Computed values

DFT-PBEsol gives the (10-10) face of Sr2RhGa6 intermetallic (space group P-3m1, #164) (5.2 Å thin film) a DOS within ~0.2 eV of E_F of 0.432 states/eV per atom.
DFT (r2SCAN) gives the (1 0 0) face of strontium silver selenide (SrAg5Se4) (space group Immm, #71) (4.2 Å thin film) a DOS within ~0.2 eV of E_F of 0.512 states/eV per atom.
v2-sregTM predicts that LaFeSi2 (space group R-3m) has a DOS within ~0.2 eV of E_F of 0.800 states/eV per atom and a Fermi-surface average of v_F of 3.282 10⁵ m/s.
DFT (LDA) predicts that the (10-10) face of titanium germanide (Ti2Ge) (space group P-62m, #189) (6.0 Å thin film) has a DOS within ~0.2 eV of E_F of 1.770 states/eV per atom.